Simulation summary

Mg4Rh3Ag (#166) by r2SCAN → mass that the first step gives off as Mg 1.9 %